DFT results

WTaS3Se, isolated sheet, uniaxially strained in-plane by +2%, normal to a shortest lattice vector by PET-OMAD-S (machine-learned potential) -> strain energy per atom 3.515 meV atom⁻¹, uniaxial membrane stress (negative in compression) 1.836 N/m
α-divanadium pentoxide (Pmmn), -3.6% (001) biaxial strain by MACE-MPA-0+D3(BJ) (machine-learned potential) -> strain energy per atom 22.83 meV atom⁻¹, avg. in-plane stress (+ = tension) -7.459 GPa
cubic barium zirconium oxide, -1.2% (110) biaxial strain by PBE -> strain energy per atom 4.348 meV atom⁻¹, avg. in-plane stress (+ = tension) -3.787 GPa
trigonal Al3AsSb2 (P3m1), -1.5% (11-20) biaxial strain by LDA -> strain energy per atom 4.742 meV atom⁻¹, avg. in-plane stress (+ = tension) -1.948 GPa